DFT results

β-sodium vanadium trioxide
functional: r2SCAN
shear modulus: 23 GPa
Young's modulus: 57 GPa